First-principles data

HSE06 run on Ag2InGaTe2Se2 (space group #5), (1 1 0) face, terminated by Ag over Te, from the bulk band edges finished: conduction band minimum below the vacuum level = 4.4 eV
r2SCAN+rVV10 run on Ca3Mg2Cu2Sb4 (space group #164), (10-10) face, terminated by half a plane of Ca over MgCuSb2, from the bulk band edges finished: conduction band minimum below the vacuum level = 2.1 eV
HSE06 run on calcium molybdate (space group #12), (1 1 0) face, terminated by O over O and Ca, from the bulk band edges finished: conduction band minimum below the vacuum level = 2.3 eV
r2SCAN+U run on CaCrF5 (space group #15), (0 0 1) face, terminated by half a plane of CaF over F, from the bulk band edges finished: conduction band minimum below the vacuum level = 3.7 eV
r²SCAN run on Tl3B3S10 (space group #2), (1 1 2) face, terminated by 2 S over 2 S and S, from the bulk band edges finished: conduction band minimum below the vacuum level = 3.5 eV
HSE06 run on BeCdSn2As4 (space group #121), (1 1 0) face, terminated by half a plane of As over 2 Sn, from the bulk band edges finished: conduction band minimum below the vacuum level = 4.2 eV
HSE06 run on Tl3BiCl6 (space group #84), (1 1 0) face, terminated by half a plane of Tl over Cl, from the bulk band edges finished: conduction band minimum below the vacuum level = 3.0 eV
r²SCAN run on K4B10O15(OH)4 (space group #15), (1 1 0) face, terminated by half a plane of O over H, O (out of B2O5), B (out of KB2OH), O (out of 3 O), half a plane of B, 2 O (out of 3 O), KBOH (out of KB2OH), B2O4 (out of B2O5), BH, B, half a plane of O and K2BO3, from the bulk band edges finished: conduction band minimum below the vacuum level = 1.8 eV
r²SCAN run on Ba2Ag2CoO2Se2 (space group #139), (1 0 5) face, terminated by half a plane of O over Ag, from the bulk band edges finished: conduction band minimum below the vacuum level = 3.1 eV
r²SCAN run on orthorhombic Ru2Ge3, (0 1 0) face, terminated by Ru over RuGe2, from the bulk band edges finished: conduction band minimum below the vacuum level = 4.1 eV
r²SCAN run on La3CrN5 (space group #140), (1 0 1) face, terminated by half a plane of N over N and La, from the bulk band edges finished: conduction band minimum below the vacuum level = 3.1 eV
r²SCAN run on Pr2TiO5 (space group #62), (1 1 0) face, terminated by 2 O (out of 3 O) over O (out of 3 O) and Ti, from the bulk band edges (remark: 4f levels left out) finished: conduction band minimum below the vacuum level = 1.9 eV
r²SCAN run on SrHf(AsO4)2 (space group #12), (0 0 1) face, terminated by half a plane of Sr over O, from the bulk band edges finished: conduction band minimum below the vacuum level = 0.7 eV
r²SCAN run on gallium tantalate (space group #12), (0 0 1) face, terminated by O over O and GaO, from the bulk band edges finished: conduction band minimum below the vacuum level = 3.0 eV
HSE06 run on potassium pentafluoroaluminate (space group #123), (1 0 1) face, terminated by 2 F over KAl, from the bulk band edges finished: conduction band minimum below the vacuum level = 1.0 eV
HSE06 run on Ce(HCO2)3 (space group R3m), (11-20) surface, ending in O over H, C and O, from the bulk band edges finished: conduction band minimum below the vacuum level = 1.8 eV
r2SCAN+rVV10 run on PtP2S6 (space group C2), (001) surface, ending in 3 S over P, from the bulk band edges finished: conduction band minimum below the vacuum level = 5.1 eV
r2SCAN+rVV10 run on tetradymite (Bi2Te2S), (0001) face, terminated by Te over Bi, from the bulk band edges finished: conduction band minimum below the vacuum level = 4.6 eV
HSE06 run on NaGe3P3 (space group #26), (0 1 0) face, terminated by NaP over Ge, from the bulk band edges finished: conduction band minimum below the vacuum level = 3.1 eV
r²SCAN run on SrCu2(BO3)2 (space group I-42m), (103) surface, ending in O over Cu, from the bulk band edges finished: conduction band minimum below the vacuum level = 3.1 eV
HSE06 run on SbO(SO4) (space group P-1), (001) surface, ending in half a plane of Sb over O, from the bulk band edges finished: conduction band minimum below the vacuum level = 4.3 eV
HSE06 run on ScAl7N8 (space group #8), (0 2 1) face, terminated by ScAl3N4 over N, from the bulk band edges finished: conduction band minimum below the vacuum level = 0.4 eV
r²SCAN run on MgZnO2 (space group #33), (1 1 0) face, terminated by ZnO over ZnO, from the bulk band edges finished: conduction band minimum below the vacuum level = 4.1 eV
r²SCAN run on Mg2TaN3 (space group C2/c), (20-1) surface, ending in Mg2TaN3 over Mg2TaN3, from the bulk band edges finished: conduction band minimum below the vacuum level = 2.8 eV